non-crystalline Al26.1Si14.1O44.9N15
functional: r2SCAN+rVV10
remark: a learned potential made the glass
harmonic specific heat at 100 K: 0.216 J/(g K)
harmonic specific heat at 150 K: 0.381 J/(g K)
harmonic specific heat at 200 K: 0.529 J/(g K)
harmonic specific heat at 250 K: 0.654 J/(g K)
harmonic specific heat at 300 K: 0.755 J/(g K)
harmonic specific heat at 400 K: 0.901 J/(g K)